DFT results

methylated amorphous SiO2 with 2.8 Si-CH3/nm² and 1.4 OH/nm² (model of SiOCH), reaction O-H* + MoCl5 → O-MoCl4* + HCl at a full inhibitor layer of bis(dimethylamino)dimethylsilane (bound by SiMe2(NMe2)2 + H* → SiC4H12N* + C2H7N; 0.7 per nm²), 1.45 nm² cell
functional: r2SCAN+rVV10
remark: not checked against measurements; one patch of a glass that a learned potential made; the slab may have a lower form
reaction energy (from the separated reactants to the adsorbed products): 0.63 eV
reaction energy (from the separated reactants to the separated products): 0.90 eV

the reaction Cu(CH3C(O)CHC(CH2)O)(P(CH3)3)* → Cu(P(CH3)3)* + CH3C(O)CHC(CH2)O* on Cu(111)
functional: optB88-vdW//rev-vdW-DF2
remark: this method puts whole depositions too far uphill
reaction energy (each species adsorbed separately): 0.50 eV

surface reaction CH3CC_ads → CH3C_ads + C_ads over Rh(111)
functional: optB88-vdW//rev-vdW-DF2
remark: not checked against measurements
reaction energy (each species adsorbed separately): -0.57 eV

clean (0001) surface of ruthenium, reaction Ru(cymene)(chd) → C16H21Ru* + H* (by C-H scission; Ru(cymene)(chd) = (1,3-cyclohexadiene)(p-cymene)ruthenium) at a full inhibitor layer of acetylacetone (enol) (bound by Hacac → C5H7O2* + ½ H2; 2.5 per nm²), less one molecule per cell,, 1.57 nm² cell
functional: optB88-vdW//r2SCAN+rVV10
remark: not checked against measurements; a spectator ligand has slipped on or left its metal; other bonds change too
reaction energy (from the separated reactants to the adsorbed products): -0.68 eV

O-transfer step from adsorbed CF3CO to the Ir(111) surface, CF3CO* → CCF3* + O*
functional: r2SCAN+rVV10//rev-vdW-DF2
remark: not checked against measurements
reaction energy (each species adsorbed separately): -0.50 eV

wurtzite CoO(0001) with 5.7 bridging OH per nm² (a model of cobalt's native oxide), reaction SiMe3(NMe2) → SiMe3* + NMe2* (SiMe3(NMe2) = (dimethylamino)trimethylsilane), 1.40 nm² cell
functional: rev-vdW-DF2//r2SCAN+rVV10
remark: not checked against measurements; this method nearly closes the oxide's gap
reaction energy (from the separated reactants to the adsorbed products): -0.91 eV

AlBr* + H* → Al* + HBr* on the Mo(110) surface
functional: optB88-vdW//rev-vdW-DF2
remark: this method puts whole depositions too far uphill
reaction energy (each species adsorbed separately): 2.07 eV

clean TiN(100), reaction Hf(NEtMe)4 → C12H31HfN4* + H* (by C-H scission, on the surface's metal atoms; Hf(NEtMe)4 = tetrakis(ethylmethylamido)hafnium), 1.16 nm² cell
functional: optB88-vdW//r2SCAN+rVV10
remark: not checked against measurements
reaction energy (from the separated reactants to the adsorbed products): -2.13 eV